First-principles data

α-quartz SiO2 (P3221), Pt on Si's site, net spin 1 μB at charge -1 and 0 μB at charge -2, in a metastable form at charge -2 / HISS / generalized coordinate change ΔQ, charge states -1/-2: 2.87 amu^½ Å / largest atomic displacement between the -1 and -2 charge states: 0.28 Å
a-InGaZnO$_4$ at a low density of 5.24 g/cm³, O atom (of a hydroxyl; neighbours Ga at 2.09 Å (which has 5 O), Ga at 2.10 Å (5 O), Zn at 2.15 Å (4 O); H at 0.968 Å; 0.97 Å from the defect) at interstitial H (charge +1; as a hydroxyl; nearest metals Ga at 2.4 Å, Ga at 2.5 Å, Ga at 2.5 Å, Ga at 2.6 Å and Zn at 2.8 Å) / r2SCAN with half a core hole (remark: such values missed their lab check; a learned potential made the glass) / ΔE$_{onset}$ (O K-edge XAS, relative to the same atom without the defect): 2.08 eV / O K-edge XANES centroid shift (same atom, with defect minus without): 1.02 eV
In monomer on monolayer MoS$_2$ / r2SCAN+rVV10 (remark: the saddle is unconfirmed; may depend on the cell and k-mesh) / closest S separation at the diffusion saddle point (lowest-barrier hop): 2.84 Å / height above the topmost atom of the clean surface at the saddle point of the lowest-barrier hop: 2.24 Å / Bader charge at the transition state of the lowest-barrier hop: 0.72 e / adatom local spin magnetic moment, magnitude, by Hirshfeld analysis at the saddle of the minimum-barrier hop: 0.05 μ_B
adsorbed cyclo[C(CH(CH$_3$)$_2$)CHCH$_2$C(CH$_3$)CHCH] on the Ru(0001) surface / optB88-vdW//rev-vdW-DF2 (remark: the same calculation in rev-vdW-DF2 missed its lab check) / formation energy relative to CH$_4$(g) and H$_2$(g): 6.07 eV
freestanding (100)-oriented monoclinic HfO$_2$ (P21/c) thin film with a thickness of 6 cation layers, with 1 H2O taken up on each face per 27 Å² cell / r2SCAN on r2SCAN+rVV10 geometries (remark: the same calculation in r2SCAN+rVV10 missed its lab check) / specific surface energy (mean of both faces, relative to the crystal and free H2O at 0 K): 0.81 J m⁻² / E$_{ads}$ per H$_2$O on the clean slab (negative if exothermic): -1.954 eV